When a silicon dangling bond back-bonded to three oxygen atoms near the interface of SiO2 with Si0.5Ge0.5(001) coherently strained to Si (3.6 Å into the amorphous SiO2 from interface 2, total charge 0, reaction: Si• + H2S → Si-SH + H) is calculated with r²SCAN (remark: one path at one site in one model; an end point may not be fully relaxed; not checked against measurements), the Ea,fwd is 0.15 eV, the reverse reaction barrier is 0.04 eV and the ΔE = E_final − E_initial is 0.11 eV. We ran HSE on a C dangling bond (backed by three Si) near the interface of SiO2 on the polar faces of 4H-SiC (0.8 Å into the 4H-SiC from interface 2, the C face, (000-1), of 4H-SiC against SiO2, total charge 0, reaction: C-H + HCl → C-Cl + H2) (remark: one path at one site in one model; the reactants have a lower arrangement; not checked against measurements) and found that its Ea,fwd is 6.02 eV. When a regular Ga–O bond near the SiO2/GaN interface on the polar faces (0.0 Å into the GaN from interface 1, the Ga face, (0001), of GaN against SiO2, total charge 0, reaction: Ga-O + H2O → Ga-OH + H-O) is calculated with HISS (remark: one path at one site in one model; not checked against measurements), the Ea,fwd is 0.17 eV. We ran HSE on a defect-free O site near the interface of SiO2 on the Si(110) substrate (0.7 Å into the amorphous SiO2 from interface 1, total charge +1, reaction: H in a bond of the channel → H on the interface's O) (remark: one path at one site in one model; the reactants have a lower arrangement; not checked against measurements) and found that its Ea,fwd is 1.37 eV and its ΔE = E_final − E_initial is -0.10 eV. When an As dangling bond (backed by two Ga and one In) near the interface of Al2O3 on In0.5Ga0.5As(110) (1.1 Å into the In0.5Ga0.5As from interface 2, the lower (110) face of In0.5Ga0.5As against Al2O3, total charge 0, reaction: As-H → bare As + H on a nearby anion) is calculated with r²SCAN (remark: one path at one site in one model; an end point may not be fully relaxed; more than one step, with one saddle converged; the path dips below its start; not checked against measurements), the Ea,fwd is 0.89 eV. When an O dangling bond singly back-bonded to Ge near the interface of GeO2 on an Ge(110) substrate (1.8 Å into the amorphous GeO2 from interface 1, total charge 0, reaction: O-H → bare O + H in a nearby bond) is calculated with HISS (remark: one path at one site in one model; not checked against measurements), the Ea,fwd is 3.34 eV. We ran r²SCAN+rVV10 on a near-interface oxygen vacancy in the a-Al2O3/ZnO(11-20) stack (2.3 Å into the ZnO from interface 1, total charge 0, reaction: the O vacancy + H2 → 2 H on its cations) (remark: one path at one site in one model; more than one step, with one saddle converged; not checked against measurements) and found that its Ea,fwd is 0.23 eV and its reverse reaction barrier is 1.35 eV. We ran LC-ωPBE on a Si dangling bond (backed by two O and one Ge) near the interface of SiO2 on Ge(001) (1.1 Å into the amorphous SiO2 from interface 2, total charge 0, reaction: Si• + H2 → Si-H + H) (remark: one path at one site in one model; the dangling bond's spin starts on another atom; the bonds that change differ from those named; the released atom ends up bonded, not free; the same calculation in HSE06 missed its lab check) and found that its Ea,fwd is 1.30 eV, its reverse reaction barrier is 1.47 eV and its ΔE = E_final − E_initial is -0.17 eV. When an O vacancy near the SiO2/Si0.75Ge0.25(110) interface, Si0.75Ge0.25 coherently strained to Si (0.1 Å into the Si0.75Ge0.25 from interface 1, total charge 0, reaction: Si-Si + H2 → Si-H + H-Si) is calculated with r²SCAN (remark: one path at one site in one model; not checked against measurements), the Ea,fwd is 2.20 eV, the reverse reaction barrier is 2.42 eV and the ΔE = E_final − E_initial is -0.22 eV. When the oxygen vacancy near the interface of a HfO2/SiO2 bilayer on (001)-oriented Si0.75Ge0.25 strained to the lattice parameter of Si (1.2 Å into the amorphous SiO2 from interface 1, the upper (001) face of Si0.75Ge0.25 against SiO2, total charge 0, reaction: Si-Si + HF → Si-F + H-Si) is calculated with r²SCAN (remark: one path at one site in one model; may include a change elsewhere in the stack; not checked against measurements), the Ea,fwd is 0.93 eV, the reverse reaction barrier is 3.28 eV and the ΔE = E_final − E_initial is -2.35 eV. When an O vacancy near the interface of a-Al2O3 on ML WSe2 (1.7 Å into the amorphous Al2O3 from interface 1, total charge +2, reaction: H in the O vacancy + H on a nearby anion → the vacancy + H2) is calculated with r²SCAN+rVV10 (remark: one path at one site in one model; may include a change elsewhere in the stack; a higher saddle may be missing; an end point may not be fully relaxed; more than one step, with one saddle converged; the reactants have a lower arrangement; not checked against measurements), the Ea,fwd is 1.18 eV.